Calculated properties

Ni2SbTe2 [P63/mmc], nanosheet, 3-layer slab by r2SCAN+rVV10 -> E_vac − E_F 4.86 eV
Th2SiGe, (010) film, about 12 Å thick (on the ordered crystal's own axes), with Zr for the outermost Th by GGA-PBEsol -> E_vac − E_F 3.91 eV
MnRh, (110) thin film, thickness ~8 Å, Ti replacing the outermost Mn atoms by GGA-PBEsol -> E_vac − E_F 4.62 eV
ZrNb2 (010) surface [Fmmm], 14.8 Å thick layer by revPBE -> E_vac − E_F 3.72 eV